| Compound | Functional | Remark | Sheet carrier density [10¹²/cm²] | Barrier height (mean) [eV] | Lowest buckling distance among the nitride planes [angstrom] | Depth of the confined electron gas [angstrom] | Intersubband spacing [eV] |
|---|---|---|---|---|---|---|---|
| AlN/GaN heterostructure at −2.4% strain (TiC gate, 13 ML barrier, In in layer 2 of the channel) | LDA | planes in order from the GaN | 17.4 | 2.49 | 0.58 | 3.49 | 1.09 |
| HfN on nitride planes Al·Al·Al·Al·Al·Al·Al·Al·Al·Al·Ga on GaN at −2% strain, Al in channel plane 6 | PBE | planes in order from the GaN | 27.5 | 1.29 | 0.60 | 13.0 | 0.200 |
| NbN on nitride planes Al·Al·Al·Al·Al·Al on GaN at +0% strain | PBE | planes in order from the GaN | 10.9 | 1.52 | 0.58 | 13.9 | 0.329 |
| Hf on nitride planes Al·Ga·Al·Al·Ga·Al·Al·Ga·Al·Al on GaN at −1% strain | PBE | planes in order from the GaN | 9.45 | 1.05 | 0.59 | 13.3 | 0.315 |